DFT results

At the HSE06 level, a phosphorus-for-carbon substitution (P_C) (site 2 of 8) in Hf₃Ta₄NbC₈ [Cm] (1 in every 24 substituted) shows a substitution energy E_sub of 1.2 eV.